Computed values

single absorbed water molecule in amorphous InGaZnO4 (as H2O or 2 OH), at a site beside a void where it rests at charge 0 as two hydroxyls, with O bonded to Zn at 2.01 Å, Zn at 2.06 Å, In at 2.20 Å, and O bonded to Ga at 2.02 Å, In at 2.12 Å
functional: DFT-HSE06
remark: a learned potential made the glass; not checked against measurements, and a related check on crystals missed; one site in one model
relative energy of the two-OH form (intact molecule taken as zero): -0.17 eV